Calculations on orthorhombic Pb₂CaTe₃ (space group Immm) with MACE-MPA-0 (machine-learned potential) (remark: without LO-TO splitting) yield a highest phonon wavenumber at q = 0 (without LO–TO splitting) of 146 cm-1.
With PET-MAD-S 1.6 (machine-learned potential), we obtain for orthorhombic Pt₃Ti₂ (space group Cmcm) (remark: without LO-TO splitting) a highest phonon wavenumber at q = 0 (without LO–TO splitting) of 277 cm-1.